First-principles data

compound	symmetry	system	method	electron work function [eV]
Sc6Ag5(011) surface	Immm, no. 71	-	r2SCAN	3.24
W5Al3(001) surface	P4/mmm, no. 123	-	r2SCAN	4.03
Pt2Ga2Al(02-21) surface	P-3m1, no. 164	-	r2SCAN	4.35
Sc3AsSe2	R-3m	(01-18) surface	r2SCAN	3.19